Simulation summary

AgBSe2 (I-42d, No. 122) by HSE (remark: doubtful) -> direction-averaged hole mass m_h (harmonic mean) 0.368 m_0